Computed values

1. Fe1 O4 Sb1 [Cmmm], start: r²SCAN: DFT (r2SCAN) band gap of the r2SCAN starting point for G0W0 1.59 eV
2. Cl2 O1 Pd2 [I41/amd]: HSE06 cell volume per atom 20 Å^3/atom
3. Li2 O3 Ru1 [C2/m]: r²SCAN (remark: the magnetic order is undecided) max. atomic moment 1.19 μ_B, saturation magnetization 0.44 T, absolute value of the spin polarization at EF 100 %, energy advantage of parallel spin alignment over the best alternative arrangement 1 meV per magnetic atom
4. LiAg2AsSe4 [I-42m]: r2SCAN+rVV10 cell volume per atom 25 Å^3/atom
5. Er3 Nd2 Te6 [C2/m]: isotropic Eliashberg theory in r2SCAN isotropic Eliashberg Tc 0.2 K
6. Ba1 F7 Ta1 [Pa-3]: r2SCAN0 ε_inf 2.37, frequency of the lowest-lying optic mode at the zone centre 42 cm-1, maximum phonon frequency ω_max at Γ (with NAC) 673 cm-1
7. BiAl2Se4 [P4/nnc]: HSE06+D3 calculated smallest direct gap 3.04 eV, ρ 5.44 g/cm^3, decomposition energy ΔEd (compound minus competing phases) -16 meV/atom
8. Al2 In1 P3 [Imm2]: r²SCAN clamped-ion permittivity ε∞ computed with the r2SCAN functional 7.97
9. CaGeTe2 [Pm]: Boltzmann equation in r2SCAN coherence fraction κC/(κP + κC) at room temperature from r2SCAN BTE calculations 1.65 %, ratio of maximum to minimum directional lattice thermal conductivity at room temperature from the Boltzmann transport equation with the r2SCAN functional 2.01, lattice contribution to the thermal conductivity along the least conducting axis at room temperature, calculated by solving the BTE with the r²SCAN functional 2.30 W m⁻¹ K⁻¹, mean fractional phonon linewidth at room temperature from r²SCAN Boltzmann transport calculations 1.72 %, average lattice thermal conductivity at room temperature (r2SCAN) 3.33 W m⁻¹ K⁻¹
10. Ge1 Na2 O4 Zn1 [Pc], temperature: 300, mass of: Na, mass: 6.9: Boltzmann equation in r2SCAN, with Na's mass set to 6.9 off-diagonal share of the phonon thermal conductivity at room temperature from r2SCAN Boltzmann transport with one atomic species assigned a different mass 4.00 %, four-phonon contribution to the total scattering rate of heat-carrying phonons at room temperature with one element's mass modified (BTE, r2SCAN) 9.0 %, phonon MFP at 50% κL accumulation at room temperature from the r2SCAN BTE with the atomic mass of one element modified 66.7 nm, κL along a at room temperature (BTE, r2SCAN, one element's mass modified) 8.52 W m⁻¹ K⁻¹, b-axis lattice thermal conductivity at room temperature (BTE, r2SCAN) with the atomic mass of one element changed 6.30 W m⁻¹ K⁻¹, r²SCAN Boltzmann transport lattice thermal conductivity κ_lat along c at room temperature with an artificial mass for one element 8.92 W m⁻¹ K⁻¹
11. Ca1 Fe3 O12 Ti4 [Im-3], element: Fe: harmonic phonons (r2SCAN+U, with PBEsol+U's Born charges) r2SCAN+U frequency of the lowest zone-center optical mode (imaginary reported as negative) -39 cm-1, highest zone-centre mode frequency from r²SCAN+U, neglecting LO–TO splitting 748 cm-1, minimum phonon frequency over cell-doubling q-points calculated with r2SCAN+U (negative values indicate imaginary modes) -18 cm-1, frequency of the most unstable phonon mode from r²SCAN+U (negative, or 0 if all modes are stable) -39 cm-1, highest r2SCAN+U phonon frequency 786 cm-1
12. Zr4Cu2In5 [I4/mmm]: r²SCAN net magnetic moment μ 0.0 μ_B/atom